{"formula": "Ba4Ti3O10", "sg": "Fmm2", "case": "Fe on Ti's site, site 8c at 0 0.14 0.49", "xc": "HSE06 hybrid DFT", "(1+/0) level relative to the valence band maximum [eV]": 0.68, "(1+/0) level's depth below the conduction band minimum [eV]": 3.16, "(0/1-) level relative to the valence band maximum [eV]": 0.89, "(0/1-) level's depth below the conduction band minimum [eV]": 2.95, "(1-/2-) level relative to the valence band maximum [eV]": 2.88, "(1-/2-) level's depth below the conduction band minimum [eV]": 0.96}